DFT results

Compound; Space group; Functional; Theoretical band gap [eV]
AuBr; P42/ncm; GW (G0W0@PBE); 2.54